First-principles data

CuNi3O6 (P-1, No. 2) by r2SCAN meta-GGA → E_f -0.95 eV atom⁻¹
Ba3O13V4 (C2/c, No. 15) by r²SCAN+U → E_f -2.85 eV atom⁻¹
MgO4Te (P2/c, No. 13) by r2SCAN meta-GGA → E_f -1.80 eV atom⁻¹
HoTe2Tl (R-3m, No. 166) by r2SCAN meta-GGA → E_f -1.25 eV atom⁻¹